{"compound": "FePtSbO6", "space_group": "P-31c", "method": "r2SCAN+U", "gap slope with pressure [meV/GPa]": 16.0, "calculated gap slope with log volume [eV]": -2.93, "calculated least direct gap slope with log volume [eV]": -3.19, "log moment slope with log volume": 0.02, "hydrostatic bulk modulus [GPa]": 183}
{"compound": "cobalt indium selenide (CoIn2Se4)", "space_group": "I-42m", "method": "r2SCAN+rVV10", "gap slope with pressure [meV/GPa]": 59.8, "calculated gap slope with log volume [eV]": -2.28, "log moment slope with log volume": 0.10, "hydrostatic bulk modulus [GPa]": 38.0}
{"compound": "K2Ag4Se3", "space_group": "C2/m", "method": "DFT (r2SCAN)", "gap slope with pressure [meV/GPa]": -0.1, "calculated gap slope with log volume [eV]": 0.00, "calculated least direct gap slope with log volume [eV]": 0.00, "hydrostatic bulk modulus [GPa]": 32.3}
{"compound": "Co2GeO3", "space_group": "P-1", "method": "r2SCAN+U", "gap slope with pressure [meV/GPa]": -7.9, "calculated gap slope with log volume [eV]": 0.51, "calculated least direct gap slope with log volume [eV]": -0.17, "log moment slope with log volume": 0.05, "hydrostatic bulk modulus [GPa]": 64.9}
{"compound": "strontium iron iridium oxide (Sr3Fe2IrO9)", "space_group": "C2/m", "method": "r2SCAN+U", "gap slope with pressure [meV/GPa]": -15.0, "calculated gap slope with log volume [eV]": 2.35, "calculated least direct gap slope with log volume [eV]": 2.46, "log moment slope with log volume": 0.20, "hydrostatic bulk modulus [GPa]": 157}
{"compound": "HgZnSe2", "space_group": "Cm", "method": "r2SCAN+rVV10", "gap slope with pressure [meV/GPa]": 39.2, "calculated gap slope with log volume [eV]": -2.34, "calculated least direct gap slope with log volume [eV]": -2.34, "hydrostatic bulk modulus [GPa]": 59.8}
{"compound": "BaPd4O8", "space_group": "R-3m", "method": "DFT (r2SCAN)", "gap slope with pressure [meV/GPa]": -20.0, "calculated gap slope with log volume [eV]": 1.52, "calculated least direct gap slope with log volume [eV]": 1.46, "log moment slope with log volume": 0.12, "hydrostatic bulk modulus [GPa]": 76.1}
{"compound": "C4H7AgN2O3", "space_group": "C2221", "method": "r2SCAN+rVV10", "gap slope with pressure [meV/GPa]": -24.3, "calculated gap slope with log volume [eV]": 0.68, "calculated least direct gap slope with log volume [eV]": 0.73, "hydrostatic bulk modulus [GPa]": 28.1}
{"compound": "barium iridium niobium oxide (Ba2IrNbO6)", "space_group": "Fm-3m", "method": "DFT (r2SCAN)", "gap slope with pressure [meV/GPa]": 21.9, "calculated gap slope with log volume [eV]": -4.08, "calculated least direct gap slope with log volume [eV]": -4.09, "hydrostatic bulk modulus [GPa]": 186}
{"compound": "argyrodite-type Ag7AsS6", "method": "DFT (r2SCAN)", "gap slope with pressure [meV/GPa]": -6.5, "calculated gap slope with log volume [eV]": 0.31, "calculated least direct gap slope with log volume [eV]": 0.31, "hydrostatic bulk modulus [GPa]": 48.7}
{"compound": "K2SbF5", "space_group": "Cmcm", "method": "DFT (r2SCAN)", "gap slope with pressure [meV/GPa]": 4.4, "calculated gap slope with log volume [eV]": -0.09, "calculated least direct gap slope with log volume [eV]": -0.20, "hydrostatic bulk modulus [GPa]": 20.9}
{"compound": "TlHg6Se4Br5", "space_group": "I4/m", "method": "r2SCAN+rVV10", "gap slope with pressure [meV/GPa]": -22.2, "calculated gap slope with log volume [eV]": 0.57, "calculated least direct gap slope with log volume [eV]": -0.50, "hydrostatic bulk modulus [GPa]": 25.5}
{"compound": "NdCuS2", "space_group": "P21/c", "method": "DFT (r2SCAN)", "remark": "4f levels left out", "gap slope with pressure [meV/GPa]": 3.9, "calculated gap slope with log volume [eV]": -0.31, "calculated least direct gap slope with log volume [eV]": -0.31, "hydrostatic bulk modulus [GPa]": 79.8}
{"compound": "GeS", "space_group": "P4/m", "method": "r2SCAN+rVV10", "gap slope with pressure [meV/GPa]": -289, "calculated gap slope with log volume [eV]": 3.94, "calculated least direct gap slope with log volume [eV]": 1.83, "hydrostatic bulk modulus [GPa]": 13.6, "experiment": "GeS (alpha-SnS type, Pnma): bulk modulus 40.7 GPa"}
{"compound": "BaZr2F10", "space_group": "C2/c", "method": "DFT (r2SCAN)", "gap slope with pressure [meV/GPa]": 66.6, "calculated gap slope with log volume [eV]": -2.60, "calculated least direct gap slope with log volume [eV]": -2.98, "hydrostatic bulk modulus [GPa]": 39.0}
{"compound": "titanium nickel arsenide (Ti3Ni4As4)", "space_group": "I-42m", "method": "DFT (r2SCAN)", "gap slope with pressure [meV/GPa]": 0.7, "calculated gap slope with log volume [eV]": -0.10, "calculated least direct gap slope with log volume [eV]": -0.23, "hydrostatic bulk modulus [GPa]": 143}
{"compound": "yttrium bromide (YBr3)", "space_group": "R-3", "method": "r2SCAN+rVV10", "gap slope with pressure [meV/GPa]": -307, "calculated gap slope with log volume [eV]": 3.74, "calculated least direct gap slope with log volume [eV]": 2.43, "hydrostatic bulk modulus [GPa]": 12.2}
{"compound": "Hg(NO3)(OH)", "space_group": "P21/c", "method": "r2SCAN+rVV10", "gap slope with pressure [meV/GPa]": 29.7, "calculated gap slope with log volume [eV]": -1.03, "calculated least direct gap slope with log volume [eV]": -1.03, "hydrostatic bulk modulus [GPa]": 34.6}
{"compound": "magnesium gallium telluride (MgGa2Te4)", "space_group": "R-3m", "method": "r2SCAN+rVV10", "gap slope with pressure [meV/GPa]": 65.6, "calculated gap slope with log volume [eV]": -1.84, "calculated least direct gap slope with log volume [eV]": -1.80, "hydrostatic bulk modulus [GPa]": 28.1}
{"compound": "mercury beryllium oxide (HgBeO2)", "space_group": "I-42d", "method": "DFT (r2SCAN)", "gap slope with pressure [meV/GPa]": 7.8, "calculated gap slope with log volume [eV]": -1.15, "calculated least direct gap slope with log volume [eV]": -1.45, "hydrostatic bulk modulus [GPa]": 149}
{"compound": "C6H4CrErNO6", "space_group": "P212121", "method": "r2SCAN+rVV10", "remark": "4f levels left out", "gap slope with pressure [meV/GPa]": -36.3, "calculated gap slope with log volume [eV]": 1.76, "calculated least direct gap slope with log volume [eV]": 1.09, "hydrostatic bulk modulus [GPa]": 48.6}
{"compound": "RbEu(SeO4)2", "space_group": "C2/m", "method": "DFT (r2SCAN)", "gap slope with pressure [meV/GPa]": 24.1, "calculated gap slope with log volume [eV]": -0.33, "calculated least direct gap slope with log volume [eV]": -0.41, "log moment slope with log volume": 0.00, "hydrostatic bulk modulus [GPa]": 13.9}
{"compound": "CrAsSe", "space_group": "Pca21", "method": "DFT (r2SCAN)", "gap slope with pressure [meV/GPa]": 36.4, "calculated gap slope with log volume [eV]": -3.26, "calculated least direct gap slope with log volume [eV]": -2.90, "log moment slope with log volume": 0.49, "hydrostatic bulk modulus [GPa]": 89.6}
{"compound": "NaYCoWO6", "space_group": "P21", "method": "r2SCAN+U", "gap slope with pressure [meV/GPa]": -19.3, "calculated gap slope with log volume [eV]": 2.79, "calculated least direct gap slope with log volume [eV]": 2.47, "log moment slope with log volume": 0.02, "hydrostatic bulk modulus [GPa]": 144}